First-principles data

According to PET-OMat-S (machine-learned potential), ordered Hf₀.₅Ti₀.₅S₂ (space group Pc) has a bulk modulus of 93 GPa.